hafnia (HfO2), film with its surfaces parallel to the (001) planes, approximately 8 Å thick, with V on the outermost Hf sites
functional: DFT (PBE)
valence band maximum below the vacuum level: 4.9 eV

rhombohedral RbSmS2 (R-3m, No. 166), (11-20)-oriented surface, 6.2 Å thick
functional: DFT (PBEsol)
nearest-neighbor distance averaged over all atoms: 2.835 Å
extent of the slab's atomic coordinates along the surface normal: 4.514 Å
smallest interatomic separation: 2.650 Å

orthorhombic nickel monosilicide (NiSi) (Pmmn, No. 59), (0 1 0)-oriented surface, 6.5 Å thick
functional: DFT (PBEsol)
nearest-neighbor distance averaged over all atoms: 2.298 Å
extent of the slab's atomic coordinates along the surface normal: 4.842 Å
smallest interatomic separation: 2.264 Å

rutile TiO2 (P42/mnm), (100) surface, 6.9 Å film
functional: DFT (PBEsol)
calculated min. direct gap: 2.123 eV
experiment: bulk TiO2 (rutile, P42/mnm): smallest direct gap = 3.2 eV